Simulation summary

When Ag₂W₂NbTi₃ (Pmm2) (at 3 GPa) is calculated with DFT-LDA, the density of states N(E) averaged over approximately E_F ± 0.2 eV is 0.978 states/eV per atom.